Calculated properties

Within r2SCAN, Ca₄SnAs₇ (Cm) is found to have a mean nearest-neighbour (NN) distance of tin for a coordination number of 12 of 3.300 Å and a mean nearest-neighbour (NN) distance of arsenic for a coordination number of 12 of 3.288 Å. Within r2SCAN, Ni₁₀SnGe (C2/m) is found to have a mean nearest-neighbour (NN) distance of tin for a coordination number of 12 of 2.567 Å and a mean nearest-neighbour (NN) distance of germanium for a coordination number of 12 of 2.527 Å.